First-principles data

Task: estimate the LAK result for HfSi₂N₄ [Pm, No. 6] (remark: doubtful: it includes the strain energy of another functional's geometry).
Answer: formation energy -1.27 eV/atom

Task: estimate the SCAN result for h-Al₂Ti.
Answer: density of states within about 0.4 eV of the Fermi level 0.444 states/eV per atom

Task: estimate the MACE-MPA-0 (machine-learned potential) result for a neutral Sn vacancy (site 1 of 2) in a sheet of Sn3PbO4 (32-atom cell, from the pure elements).
Answer: formation energy 2.20 eV

Q: What does DFT-PBEsol give for the (0 0 1) face of MoPt2-type Pt₂V (16.8 Å film)?
A: The work function is 5.37 eV.